Calculated properties

We ran DFT (r2SCAN) on interstitial H near the interface of SiO2 on the polar faces of 4H-SiC (model 3) (5.0 Å into the 4H-SiC from interface 1, the Si face, (0001), of 4H-SiC against SiO2, bonded to 1 C + 1 Si at charge +1, bonded to 4 Si at charge -1) (remark: one site in one model; its depth differs with its charge; the same calculation in HSE06 missed its lab check) and found that its transition level above valence band of 4H-SiC (+1/-1) is 1.45 eV.